Simulation summary

Q: What does DFT-r2SCAN give for bcc Mo(211) under a thin melt-quenched SiO2 layer deposited with about 4 extra O atoms per nm² (layer of 43 atoms per nm², mean of 2 samples, 146 Å² surface cell) (remark: a learned potential made the layer)?
A: The mean Mo-O bond length between added atoms and the substrate is 2.15 Å and the mean Mo-Si bond length between added atoms and the substrate is 2.73 Å.